Crystal & Space group & Theory & Result \\
\hline
Pd$_{2}$InSn$_{2}$ & Pmmn & DFT-r2SCAN & states at the Fermi level 0.31 per eV per atom \\
ScZr$_{12}$Al$_{3}$ & P4/mmm & DFT-r2SCAN & mean Bader basin volume (Sc) 13.3 Å³; mean Bader basin volume (Zr) 21.5 Å³; mean Bader basin volume (Al) 24.8 Å³ \\
MnFe2Co & I4/mmm & DFT-r2SCAN & plasma frequency 4.77 eV; rms Fermi velocity 4.42 ×10⁵ m/s; resistivity times mean free path 10.1 ×10⁻¹⁶ Ω m²; lowest plasma frequency 4.52 eV; highest plasma frequency 4.90 eV; resistivity times mean free path along best axis 9.29 ×10⁻¹⁶ Ω m² \\
ScZn$_{4}$Ga$_{2}$ & Cmmm & DFT-r2SCAN & plasma frequency 5.84 eV; rms Fermi velocity 8.49 ×10⁵ m/s; resistivity times mean free path 12.9 ×10⁻¹⁶ Ω m²; lowest plasma frequency 5.73 eV; highest plasma frequency 6.01 eV; resistivity times mean free path along best axis 12.0 ×10⁻¹⁶ Ω m² \\